DFT results

Crystal & Symmetry & Case & Functional & Remark & Workfunction [eV] \\
\hline
In$_{2}$Hf & - & (001)-oriented slab, thickness ≈ 13 Å, Ga substituted for the outermost In & HSE & - & 3.86 \\
CaSrBa$_{2}$ (110) & P4mm, no. 99 & d$_{slab}$ = 10.1 Å & GGA-PBEsol & - & 2.52 \\
Ga$_{2}$CuBa$_{8}$ (110) & C2/m, no. 12 & d$_{slab}$ = 10.8 Å & r²SCAN & - & 2.25 \\
AgPdZr (11$\bar{2}$0) & P6$_{3}$/mmc, no. 194 & d$_{slab}$ = 7.1 Å & r²SCAN & - & 3.89 \\
CuAu$_{3}$ (11$\bar{2}$0) & R$\bar{3}$m, no. 166 & d$_{slab}$ = 8.5 Å & r²SCAN & - & 4.90 \\
PtCo$_{2}$Ir (100) & P4/nmm, no. 129 & d$_{slab}$ = 7.4 Å & HSE & doubtful & 4.72 \\
InAg$_{5}$Sr (100) & I$\bar{4}$m2, no. 119 & d$_{slab}$ = 7.2 Å & HSE & - & 3.88 \\
Sc5Zn4Al & P4/mmm & (101) surface, 9.7 Å film & r2SCAN+rVV10 & - & 3.73 \\
Ag$_{3}$Au$_{2}$Mg$_{2}$ (100) & C2/m, no. 12 & d$_{slab}$ = 8.8 Å & GGA-PBEsol & - & 3.59 \\
NiYGe$_{3}$ (100) & Cmmm, no. 65 & d$_{slab}$ = 8.1 Å & GGA-PBEsol & - & 4.31 \\
In$_{3}$Se (10$\bar{1}$0) & R$\bar{3}$m, no. 166 & d$_{slab}$ = 5.7 Å & HSE & doubtful & 3.87 \\
Ga$_{2}$Sr$_{2}$Ge (010) & C2/m, no. 12 & d$_{slab}$ = 8.4 Å & HSE & - & 3.33 \\